Task: estimate the r2SCAN+rVV10 result for Tl2GeI2Cl2 (space group #139).
Answer: E_form -0.83 eV per atom

Q: What does r2SCAN meta-GGA give for Mo5W4V4 (space group #12)?
A: The E_form is -0.08 eV per atom.

Task: estimate the r2SCAN meta-GGA result for AuNiBaP (space group #129).
Answer: E_form -0.80 eV per atom

Q: What does r2SCAN meta-GGA give for Ta5FeRu4 (space group P4/mmm)?
A: The E_form is -0.32 eV per atom.

Q: What does r2SCAN+rVV10 give for Rb2HgPo (space group Fm-3m)?
A: The E_form is -0.81 eV per atom.

Task: estimate the r2SCAN meta-GGA result for ScSrLiF6 (space group #163).
Answer: E_form -4.00 eV per atom

Task: estimate the r2SCAN+U+rVV10 result for RuNiCsBr6 (space group #149).
Answer: E_form -0.82 eV per atom

Q: What does r2SCAN+rVV10 give for SnZrS3 (space group #11)?
A: The E_form is -1.22 eV per atom.

Task: estimate the r2SCAN meta-GGA result for InAg2GeS4 (space group #82).
Answer: E_form -0.34 eV per atom

Task: estimate the r2SCAN+rVV10 result for C6H5N5 (space group #2).
Answer: E_form 0.08 eV per atom

Task: estimate the r2SCAN+rVV10 result for Pm2NdTl3S6 (space group #12).
Answer: E_form -1.69 eV per atom

Q: What does r2SCAN meta-GGA give for TaPbNaO5 (space group #15)?
A: The E_form is -2.02 eV per atom.

Task: estimate the r2SCAN meta-GGA result for AgSbSO2F6 (space group P21/c).
Answer: E_form -1.91 eV per atom

Q: What does r2SCAN meta-GGA give for PbPd2Er2 (space group #127)?
A: The E_form is -0.93 eV per atom.

Q: What does r2SCAN meta-GGA give for SnAgLaSr (space group #216)?
A: The E_form is -0.59 eV per atom.

Q: What does r2SCAN meta-GGA give for Y2CeS3 (space group #71)?
A: The E_form is -2.29 eV per atom.

Task: estimate the r2SCAN+rVV10 result for UCe2Sr3As6 (space group #12).
Answer: E_form -1.45 eV per atom

Task: estimate the r2SCAN meta-GGA result for Al9Pd2Sr3 (space group #71).
Answer: E_form -0.44 eV per atom

Q: What does r2SCAN meta-GGA give for Ni7GeAs2 (space group #139)?
A: The E_form is -0.23 eV per atom.

Q: What does r2SCAN meta-GGA give for K3Sc2PaS6 (space group C2/m)?
A: The E_form is -1.92 eV per atom.

Q: What does r2SCAN meta-GGA give for AlGa4Pd3Sr2 (space group #115)?
A: The E_form is -0.67 eV per atom.

Q: What does r2SCAN+rVV10 give for Cs3Pb2I4Cl3 (space group Imm2)?
A: The E_form is -1.53 eV per atom.

Task: estimate the r2SCAN meta-GGA result for Pu3Cr2N6 (space group #139).
Answer: E_form -1.24 eV per atom

Q: What does r2SCAN meta-GGA give for BiGaSc4O (space group #63)?
A: The E_form is -1.34 eV per atom.